Simulation summary

formula; symmetry; functional; incompressibility [GPa]
tungsten vanadium carbide (WVC₂); P6̄m2; PBEsol; 349
ordered Ga₀.₂₅Al₀.₇₅As; R3m; PET-OMAD-S (machine-learned potential); 66